Calculated properties

180° domain wall on (100) in ferroelectric orthorhombic Pca2_1 Hf0.5Zr0.5O2 with Y substituted for Hf at the wall, with the tetragonal pattern reversed and the polar layers in register, cations ordered in planes that alternate along c, charge -1, defect at (0, 0, 0) of the non-polar parent's cell, one defect per 51 Å² of wall, wall moving with oxygen crossing the cation plane by HSE06 on r²SCAN+rVV10 geometries (remark: not checked against measurements; uncorrected for its images' field, which can attract the wall) → barrier for the wall to step through the defect (easier direction) 0.031 eV, barrier for the wall to step through the defect (harder direction) 0.201 eV, highest overall climb for the wall to pass the defect (easier direction) 0.253 eV, highest overall climb for the wall to pass the defect (harder direction) 0.254 eV
Al in place of Hf paired with a vacancy of O at the 180° domain wall on (110) in polar orthorhombic (Pca21) HfO2, with the tetragonal pattern reversed and the polar layers in register, charge +1, defect at (0, 0, 0) and (0.25, -0.25, 0.25) of the non-polar parent's cell, 3-fold O site, one defect per 73 Å² of wall, wall moving with oxygen crossing the cation plane by r²SCAN on r²SCAN+rVV10 geometries (remark: not checked against measurements; depends on the cell's width; an upper bound; uncorrected for its images' field, which can attract the wall) → barrier for the wall to step through the defect (easier direction) 0.166 eV, barrier for the wall to step through the defect (harder direction) 0.928 eV, highest overall climb for the wall to pass the defect (easier direction) 1.100 eV, highest overall climb for the wall to pass the defect (harder direction) 1.102 eV
Ta dopant on the Al sublattice at the (11-20)-plane 180° domain wall in wurtzite AlN, the armchair inversion boundary, charge +2, one defect per 107 Å² of wall, wall moving held flat by LDA on r²SCAN+rVV10 geometries (remark: not checked against measurements; uncorrected for its images' field, which can attract the wall) → barrier for the wall to step through the defect (easier direction) 1.572 eV, barrier for the wall to step through the defect (harder direction) 1.572 eV, highest overall climb for the wall to pass the defect (easier direction) 1.994 eV, highest overall climb for the wall to pass the defect (harder direction) 1.994 eV
Mg dopant on the Al sublattice at the (10-10)-plane 180° domain wall in wurtzite AlN, the zigzag inversion boundary IDB*, at +2% biaxial strain across the polar axis, charge -1, one defect per 93 Å² of wall, wall moving held flat by LDA on r²SCAN+rVV10 geometries (remark: not checked against measurements; uncorrected for its images' field, which can attract the wall) → barrier for the wall to step through the defect (easier direction) 2.231 eV, barrier for the wall to step through the defect (harder direction) 2.440 eV, highest overall climb for the wall to pass the defect (easier direction) 2.499 eV, highest overall climb for the wall to pass the defect (harder direction) 2.516 eV
La in place of Zr at the 180° domain wall on (010) in polar orthorhombic (Pca21) ZrO2, with the tetragonal pattern kept and the polar layers in register, charge -1, defect at (0, 0, 0) of the non-polar parent's cell, one defect per 54 Å² of wall, wall moving with oxygen staying in its cation tetrahedron by r²SCAN on r²SCAN+rVV10 geometries (remark: not checked against measurements; the wall slides freely from some places; uncorrected for its images' field, which can attract the wall) → barrier for the wall to step through the defect (easier direction) 0.121 eV, barrier for the wall to step through the defect (harder direction) 0.127 eV, highest overall climb for the wall to pass the defect (easier direction) 0.261 eV, highest overall climb for the wall to pass the defect (harder direction) 0.360 eV
Ga dopant on the Al sublattice at the (10-10)-plane 180° domain wall in wurtzite AlN, the zigzag inversion boundary IDB*, charge 0, one defect per 185 Å² of wall, wall moving held flat by r²SCAN+rVV10 (remark: not checked against measurements) → barrier for the wall to step through the defect (easier direction) 6.072 eV, barrier for the wall to step through the defect (harder direction) 6.094 eV, highest overall climb for the wall to pass the defect (easier direction) 6.142 eV, highest overall climb for the wall to pass the defect (harder direction) 6.143 eV, barrier for the same area of wall without the defect 6.034 eV
Al_Hf–V_O pair at the 180° (010) DW in polar o-phase Hf0.5Zr0.5O2 (Pca2_1), with the tetragonal pattern reversed and the polar layers in register, which is locally Pbca, cations ordered in planes that alternate along c, charge +1, defect at (0, 0, 0) and (0.25, -0.25, 0.25) of the non-polar parent's cell, 3-fold O site, one defect per 53 Å² of wall, wall moving with oxygen crossing the cation plane by r²SCAN+rVV10 (remark: not checked against measurements; a lower path may be missing; uncorrected for its images' field, which can attract the wall) → barrier for the wall to step through the defect (easier direction) 0.804 eV, barrier for the wall to step through the defect (harder direction) 0.965 eV, highest overall climb for the wall to pass the defect (easier direction) 1.026 eV, highest overall climb for the wall to pass the defect (harder direction) 1.027 eV
polar orthorhombic Pca2₁ Hf0.5Zr0.5O2 with an O vacancy at the 180° domain wall on (100), with the tetragonal pattern reversed and the polar layers in register, cations ordered in planes that alternate along c, charge 0, defect at (0.25, 0.25, 0.25) of the non-polar parent's cell, 4-fold O site, one defect per 51 Å² of wall, wall moving with oxygen crossing the cation plane by PBEsol on r²SCAN+rVV10 geometries (remark: not checked against measurements) → barrier for the wall to step through the defect (easier direction) 0.052 eV, barrier for the wall to step through the defect (harder direction) 0.200 eV, highest overall climb for the wall to pass the defect (easier direction) 0.221 eV, highest overall climb for the wall to pass the defect (harder direction) 0.253 eV, barrier for the same area of wall without the defect 0.116 eV
V_N at a (21-30) 180° domain wall in wurtzite AlN, an IDB* with a kink every 2½ cells, whose step moves those kinks, at +2% biaxial strain across the polar axis, charge +1, one defect per 82 Å² of wall by LDA on r²SCAN+rVV10 geometries (remark: not checked against measurements; uncorrected for its images' field, which can attract the wall) → barrier for the wall to step through the defect (easier direction) 0.435 eV, barrier for the wall to step through the defect (harder direction) 0.436 eV, highest overall climb for the wall to pass the defect (easier direction) 0.958 eV, highest overall climb for the wall to pass the defect (harder direction) 0.981 eV
180° domain wall on (100) in ferroelectric orthorhombic Pca2_1 HfO2 with Zr substituted for Hf at the wall, with the tetragonal pattern kept and the polar layers in register, charge 0, defect at (0, 0, 0) of the non-polar parent's cell, one defect per 51 Å² of wall, wall moving with oxygen staying in its cation tetrahedron by r²SCAN+rVV10 (remark: not checked against measurements; the fixed cell favours places midway through a step; depends on the cell's width) → barrier for the wall to step through the defect (easier direction) 0.251 eV, barrier for the wall to step through the defect (harder direction) 0.251 eV, highest overall climb for the wall to pass the defect (easier direction) 0.316 eV, highest overall climb for the wall to pass the defect (harder direction) 0.316 eV
180° domain wall on (010) in ferroelectric orthorhombic Pca2_1 HfO2 with N substituted for O at the wall, with the tetragonal pattern kept and the polar layers in register, at -1% biaxial strain across the polar axis, charge -1, defect at (0.25, 0.25, 0.25) of the non-polar parent's cell, 4-fold O site, one defect per 53 Å² of wall, wall moving with oxygen staying in its cation tetrahedron by PBEsol on r²SCAN+rVV10 geometries (remark: not checked against measurements; uncorrected for its images' field, which can attract the wall) → barrier for the wall to step through the defect (easier direction) 0.187 eV, barrier for the wall to step through the defect (harder direction) 0.417 eV, highest overall climb for the wall to pass the defect (easier direction) 0.422 eV, highest overall climb for the wall to pass the defect (harder direction) 0.428 eV
Y in place of Hf at the 180° domain wall on (100) in polar orthorhombic (Pca21) HfO2, with the tetragonal pattern kept and the polar layers in register, charge -1, defect at (0, 0, 0) of the non-polar parent's cell, one defect per 51 Å² of wall, wall moving with oxygen staying in its cation tetrahedron by r²SCAN on r²SCAN+rVV10 geometries (remark: not checked against measurements; the fixed cell favours places midway through a step; depends on the cell's width; uncorrected for its images' field, which can attract the wall) → barrier for the wall to step through the defect (easier direction) 0.047 eV, barrier for the wall to step through the defect (harder direction) 0.050 eV, highest overall climb for the wall to pass the defect (easier direction) 0.400 eV, highest overall climb for the wall to pass the defect (harder direction) 0.405 eV
Ta in place of Hf paired with N in place of O at the 180° domain wall on (010) in polar orthorhombic (Pca21) HfO2, with the tetragonal pattern kept and the polar layers in register, charge 0, defect at (0, 0, 0) and (0.25, -0.25, 0.25) of the non-polar parent's cell, 3-fold O site, one defect per 53 Å² of wall, wall moving with oxygen staying in its cation tetrahedron by r²SCAN+rVV10 (remark: not checked against measurements) → barrier for the wall to step through the defect (easier direction) 0.044 eV, barrier for the wall to step through the defect (harder direction) 0.278 eV, highest overall climb for the wall to pass the defect (easier direction) 0.370 eV, highest overall climb for the wall to pass the defect (harder direction) 0.856 eV, barrier for the same area of wall without the defect 0.264 eV
wurtzite AlN with Sc on an Al site paired with a vacant N site at the 180° domain wall on (10-10), the zigzag inversion boundary IDB*, charge +1, defect at (0.333, 0.667, 0) and (0.333, 0.667, 0.5) of the non-polar parent's cell, one defect per 93 Å² of wall, wall moving held flat by HSE06 on r²SCAN+rVV10 geometries (remark: not checked against measurements; uncorrected for its images' field, which can attract the wall) → barrier for the wall to step through the defect (easier direction) 2.775 eV, barrier for the wall to step through the defect (harder direction) 3.305 eV, highest overall climb for the wall to pass the defect (easier direction) 3.305 eV, highest overall climb for the wall to pass the defect (harder direction) 3.555 eV
Hf dopant on the Al sublattice at the (10-10)-plane 180° domain wall in wurtzite AlN, the zigzag inversion boundary IDB*, charge +1, one defect per 93 Å² of wall, wall moving held flat by PBEsol on r²SCAN+rVV10 geometries (remark: not checked against measurements; uncorrected for its images' field, which can attract the wall) → barrier for the wall to step through the defect (easier direction) 2.614 eV, barrier for the wall to step through the defect (harder direction) 2.644 eV, highest overall climb for the wall to pass the defect (easier direction) 2.930 eV, highest overall climb for the wall to pass the defect (harder direction) 2.956 eV
Mg in place of Zn at the 180° domain wall on (21-30) in wurtzite ZnO, an IDB* with a kink every 2½ cells, whose step moves those kinks, charge 0, one defect per 89 Å² of wall by HSE06 on r²SCAN+rVV10 geometries (remark: not checked against measurements) → barrier for the wall to step through the defect (easier direction) 0.494 eV, barrier for the wall to step through the defect (harder direction) 0.495 eV, highest overall climb for the wall to pass the defect (easier direction) 0.500 eV, highest overall climb for the wall to pass the defect (harder direction) 0.502 eV, barrier for the same area of wall without the defect 0.486 eV
O in place of N at the 180° domain wall on (11-20) in wurtzite AlN, the armchair inversion boundary, charge +1, one defect per 107 Å² of wall, wall moving held flat by r²SCAN+rVV10 (remark: not checked against measurements; uncorrected for its images' field, which can attract the wall) → barrier for the wall to step through the defect (easier direction) 1.970 eV, barrier for the wall to step through the defect (harder direction) 1.970 eV, highest overall climb for the wall to pass the defect (easier direction) 2.151 eV, highest overall climb for the wall to pass the defect (harder direction) 2.151 eV
180° domain wall on (010) in ferroelectric orthorhombic Pca2_1 Hf0.5Zr0.5O2 with La substituted for Hf at the wall, with the tetragonal pattern kept and the polar layers in register, cations ordered in planes that alternate along c, at +1% biaxial strain across the polar axis, charge -1, defect at (0, 0, 0) of the non-polar parent's cell, one defect per 53 Å² of wall, wall moving with oxygen staying in its cation tetrahedron by PBEsol on r²SCAN+rVV10 geometries (remark: not checked against measurements; uncorrected for its images' field, which can attract the wall) → barrier for the wall to step through the defect (easier direction) 0.077 eV, barrier for the wall to step through the defect (harder direction) 0.294 eV, highest overall climb for the wall to pass the defect (easier direction) 0.335 eV, highest overall climb for the wall to pass the defect (harder direction) 0.415 eV
Ga in place of Zn at the 180° domain wall on (11-20) in wurtzite ZnO, the armchair inversion boundary, charge +1, one defect per 116 Å² of wall, wall moving held flat by r²SCAN+rVV10 (remark: not checked against measurements; uncorrected for its images' field, which can attract the wall) → barrier for the wall to step through the defect (easier direction) 1.019 eV, barrier for the wall to step through the defect (harder direction) 1.019 eV, highest overall climb for the wall to pass the defect (easier direction) 1.041 eV, highest overall climb for the wall to pass the defect (harder direction) 1.042 eV
Zr dopant on the Al sublattice at the (11-20)-plane 180° domain wall in wurtzite AlN, the armchair inversion boundary, charge +1, one defect per 107 Å² of wall, wall moving held flat by r²SCAN+rVV10 (remark: not checked against measurements; uncorrected for its images' field, which can attract the wall) → barrier for the wall to step through the defect (easier direction) 1.737 eV, barrier for the wall to step through the defect (harder direction) 1.737 eV, highest overall climb for the wall to pass the defect (easier direction) 2.097 eV, highest overall climb for the wall to pass the defect (harder direction) 2.097 eV
a proton bound to N at the 180° domain wall on (10-10) in wurtzite AlN, the zigzag inversion boundary IDB*, charge +1, one defect per 185 Å² of wall, wall moving held flat by PBEsol on r²SCAN+rVV10 geometries (remark: not checked against measurements; the path didn't fully converge; uncorrected for its images' field, which can attract the wall) → barrier for the wall to step through the defect (easier direction) 4.636 eV, barrier for the wall to step through the defect (harder direction) 5.340 eV, highest overall climb for the wall to pass the defect (easier direction) 6.146 eV, highest overall climb for the wall to pass the defect (harder direction) 6.220 eV
180° domain wall on (010) in ferroelectric orthorhombic Pca2_1 HfO2 with H substituted for O at the wall, with the tetragonal pattern reversed and the polar layers in register, which is locally Pbca, charge +1, defect at (0.25, 0.25, 0.25) of the non-polar parent's cell, 4-fold O site, one defect per 53 Å² of wall, wall moving with oxygen crossing the cation plane by HSE06 on r²SCAN+rVV10 geometries (remark: not checked against measurements; uncorrected for its images' field, which can attract the wall) → barrier for the wall to step through the defect (easier direction) 1.107 eV, barrier for the wall to step through the defect (harder direction) 1.152 eV, highest overall climb for the wall to pass the defect (easier direction) 1.177 eV, highest overall climb for the wall to pass the defect (harder direction) 1.177 eV
180° domain wall on (010) in ferroelectric orthorhombic Pca2_1 HfO2 with Gd substituted for Hf at the wall, with the tetragonal pattern reversed and the polar layers in register, which is locally Pbca, charge -1, defect at (0, 0, 0) of the non-polar parent's cell, one defect per 53 Å² of wall, wall moving with oxygen crossing the cation plane by HSE06 on r²SCAN+rVV10 geometries (remark: not checked against measurements; uncorrected for its images' field, which can attract the wall) → barrier for the wall to step through the defect (easier direction) 1.017 eV, barrier for the wall to step through the defect (harder direction) 1.055 eV, highest overall climb for the wall to pass the defect (easier direction) 1.017 eV, highest overall climb for the wall to pass the defect (harder direction) 1.060 eV
a vacancy of O at the 180° domain wall on (010) in polar orthorhombic (Pca21) HfO2, with the tetragonal pattern reversed and the polar layers in register, which is locally Pbca, at +1% biaxial strain across the polar axis, charge +2, defect at (0.25, 0.25, 0.25) of the non-polar parent's cell, 4-fold O site, one defect per 53 Å² of wall, wall moving with oxygen crossing the cation plane by HSE06 on r²SCAN+rVV10 geometries (remark: not checked against measurements; uncorrected for its images' field, which can attract the wall) → barrier for the wall to step through the defect (easier direction) 1.435 eV, barrier for the wall to step through the defect (harder direction) 1.460 eV, highest overall climb for the wall to pass the defect (easier direction) 1.514 eV, highest overall climb for the wall to pass the defect (harder direction) 1.517 eV
180° domain wall on (010) in ferroelectric orthorhombic Pca2_1 Hf0.5Zr0.5O2 with S substituted for O at the wall, with the tetragonal pattern reversed and the polar layers in register, which is locally Pbca, cations ordered in planes that alternate along c, charge 0, defect at (0.25, 0.75, 0.25) of the non-polar parent's cell, 3-fold O site, one defect per 53 Å² of wall, wall moving with oxygen crossing the cation plane by HSE06 on r²SCAN+rVV10 geometries (remark: not checked against measurements) → barrier for the wall to step through the defect (easier direction) 0.772 eV, barrier for the wall to step through the defect (harder direction) 0.781 eV, highest overall climb for the wall to pass the defect (easier direction) 0.925 eV, highest overall climb for the wall to pass the defect (harder direction) 0.926 eV, barrier for the same area of wall without the defect 0.849 eV
Be dopant on the Al sublattice at the (11-20)-plane 180° domain wall in wurtzite AlN, the armchair inversion boundary, charge -1, one defect per 107 Å² of wall, wall moving held flat by r²SCAN+rVV10 (remark: not checked against measurements; uncorrected for its images' field, which can attract the wall) → barrier for the wall to step through the defect (easier direction) 1.936 eV, barrier for the wall to step through the defect (harder direction) 1.936 eV, highest overall climb for the wall to pass the defect (easier direction) 2.169 eV, highest overall climb for the wall to pass the defect (harder direction) 2.187 eV
Cd dopant on the Al sublattice at the (10-10)-plane 180° domain wall in wurtzite AlN, the zigzag inversion boundary IDB*, charge -1, one defect per 93 Å² of wall, wall moving held flat by HSE06 on r²SCAN+rVV10 geometries (remark: not checked against measurements; uncorrected for its images' field, which can attract the wall) → barrier for the wall to step through the defect (easier direction) 3.273 eV, barrier for the wall to step through the defect (harder direction) 3.554 eV, highest overall climb for the wall to pass the defect (easier direction) 3.537 eV, highest overall climb for the wall to pass the defect (harder direction) 3.583 eV
W in place of Hf at the 180° domain wall on (010) in polar orthorhombic (Pca21) Hf0.5Zr0.5O2, with the tetragonal pattern kept and the polar layers in register, cations ordered in planes that alternate along c, charge +2, defect at (0, 0, 0) of the non-polar parent's cell, one defect per 53 Å² of wall, wall moving with oxygen staying in its cation tetrahedron by PBEsol on r²SCAN+rVV10 geometries (remark: not checked against measurements; the wall slides freely from some places; uncorrected for its images' field, which can attract the wall) → barrier for the wall to step through the defect (easier direction) 0.353 eV, barrier for the wall to step through the defect (harder direction) 0.593 eV, highest overall climb for the wall to pass the defect (easier direction) 0.688 eV, highest overall climb for the wall to pass the defect (harder direction) 0.688 eV
Ca dopant on the Ga sublattice at the (21-30)-plane 180° domain wall in wurtzite GaN, an IDB* with a kink every 2½ cells, whose step moves those kinks, charge -1, one defect per 87 Å² of wall by HSE06 on r²SCAN+rVV10 geometries (remark: not checked against measurements; uncorrected for its images' field, which can attract the wall) → barrier for the wall to step through the defect (easier direction) 0.903 eV, barrier for the wall to step through the defect (harder direction) 0.920 eV, highest overall climb for the wall to pass the defect (easier direction) 1.391 eV, highest overall climb for the wall to pass the defect (harder direction) 1.457 eV
Ti dopant on the Al sublattice at the (21-30)-plane 180° domain wall in wurtzite AlN, an IDB* with a kink every 2½ cells, whose step moves those kinks, charge +1, one defect per 82 Å² of wall by HSE06 on r²SCAN+rVV10 geometries (remark: not checked against measurements; uncorrected for its images' field, which can attract the wall) → barrier for the wall to step through the defect (easier direction) 0.780 eV, barrier for the wall to step through the defect (harder direction) 0.781 eV, highest overall climb for the wall to pass the defect (easier direction) 1.096 eV, highest overall climb for the wall to pass the defect (harder direction) 1.135 eV
complex of substitutional iron on the titanium site and one oxygen vacancy at a (100) 180° domain wall in tetragonal BaTiO3, with a and b clamped to SrTiO3, charge +1, defect at (0.5, 0.5, 0.5) and (0.5, 0.5, 0) of the non-polar parent's cell, one defect per 65 Å² of wall, wall moving held flat by HSE06 on r²SCAN+rVV10 geometries (remark: not checked against measurements; the defect partly reverses its neighbours; uncorrected for its images' field, which can attract the wall; may not be converged with the cell's length) → barrier for the wall to step through the defect (easier direction) 0.193 eV, barrier for the wall to step through the defect (harder direction) 0.194 eV, highest overall climb for the wall to pass the defect (easier direction) 0.437 eV, highest overall climb for the wall to pass the defect (harder direction) 0.471 eV
180° domain wall on (100) in ferroelectric orthorhombic Pca2_1 ZrO2 with Y substituted for Zr at the wall, with the tetragonal pattern reversed and the polar layers in register, charge -1, defect at (0, 0, 0) of the non-polar parent's cell, one defect per 51 Å² of wall, wall moving with oxygen crossing the cation plane by r²SCAN+rVV10 (remark: not checked against measurements; uncorrected for its images' field, which can attract the wall) → barrier for the wall to step through the defect (easier direction) 0.031 eV, barrier for the wall to step through the defect (harder direction) 0.162 eV, highest overall climb for the wall to pass the defect (easier direction) 0.201 eV, highest overall climb for the wall to pass the defect (harder direction) 0.212 eV